First-principles data

compound	space group	system	theory	remark	result
La8As5P	I-4	Sb substituting for As (site 2 of 2), 10% Sb	r2SCAN	-	density of states N(E) averaged over approximately EF ± 0.4 eV 0.797 states/eV per atom
Rh2Pt	P-3m1, #164	(0001) face, slab thickness = 6.6 Å	TM	-	WF 5.19 eV
Sn7Ge2Si5	Imm2	Bi substituting for Sn (site 6 of 7), 1 in 14	r²SCAN+SOC	-	density of states N(E) averaged over approximately EF ± 0.4 eV 0.198 states/eV per atom
Y4Pt6ZnPdCd4	Cm, #8	-	r2SCAN	-	average distance d_avg from Pd to the 11 nearest atoms 2.932 Å; average distance d_avg from Zn to the 11 nearest atoms 2.931 Å
LaPt2Ge	Pnma, #62	(100) face, slab thickness = 11.4 Å	HISS	doubtful: it includes the strain energy of another functional's geometry	surface energy σ 1.52 J m-2
Zn2GeO4	I41/amd	Bi substituting for Ge, 1 in 4	WC	doubtful: it includes the strain energy of another functional's geometry	substitution energy E_sub 2.78 eV
MgCoAs	Pnma, #62	In(Mg) center, 1-in-8 replacement	PBEsol	-	cell parameter a 6.444 Å; cell length b 3.996 Å; lattice parameter c 6.792 Å; average bond length at the dopant site (16 nearest neighbors) 2.993 Å; relative change in volume per atom 1.821 %
RbFeS2	Immm	Mn substituting for Fe, 1 in 8	HSE06	-	computed max. energy gap near EF 1.373 eV; computed energy of the lowest unoccupied state relative to the highest occupied state 0.702 eV; total spin moment ms of the cell 1 μ_B; highest spin magnetic moment among all atomic sites 3.638 μ_B
La2RuPd	Fm-3m, #225	(110) face, slab thickness = 10.1 Å	r2SCAN	-	WF 2.85 eV
Mg3HfAu4	P4/mmm, #123	Li(Mg) center (site 1 of 2), 1-in-12 replacement	PBEsol	-	substitution energy E_sub 0.16 eV
Ba5B4O10F2	C2/c, #15	Ge(B) center (site 2 of 2), 1-in-8 replacement	r²SCAN+D3(BJ)-ATM	-	computed max. energy gap near EF 2.477 eV; computed energy of the lowest unoccupied state relative to the highest occupied state 1.411 eV
Fe7Rh	Im-3m, #229	Co(Rh) center, 1-in-4 replacement	PBEsol	-	density of states N(E) averaged over approximately EF ± 0.4 eV 0.874 states/eV per atom; spin polarisation near the Fermi level 19.42 %; total spin moment ms of the cell 71.28 μ_B; highest spin magnetic moment among all atomic sites 2.503 μ_B
Y4Si5Ge	C2/m	-	mBEEF	-	density of states N(E) averaged over approximately EF ± 0.4 eV 0.295 states/eV per atom
Zr2N2O	C2/m, #12	(100) face, slab thickness = 9.5 Å	r²SCAN+D3(BJ)-ATM	-	ionization potential (IP) 4.32 eV
Y2VAsO8	I-4m2	(100) surface, 7.1 Å film	PBEsol	-	conduction band minimum below the vacuum level 3.95 eV
Ti2CoAl	I4/mmm, #139	neutral Al(Co) center, 32-atom supercell, elemental reference states	r2SCAN	doubtful: the cells may be in different spin or electronic states, so their differences needn't come from the stated change	formation energy E_f 0.70 eV